Calculations on CaYIr<sub>4</sub>Ge<sub>4</sub> (calcium yttrium iridium germanide) (P4/mmm) with DFT-r2SCAN yield a bulk modulus of 148 GPa.
Calculations on C<sub>13</sub>H<sub>23</sub>BrO (P2<sub>1</sub>) with r2SCAN+rVV10 yield a hole mass (along b) of 15 m_e and a hole mass (at 9° from a) of 38 m_e.
Calculations on Li4CaEuGe2 (Pmm2) with DFT-r2SCAN yield an energy of formation of -0.50 eV per atom.
Calculations on CrZrSe<sub>3</sub> (chromium zirconium selenide) (R-3) with DFT-r2SCAN yield an energy of formation of -1.18 eV per atom.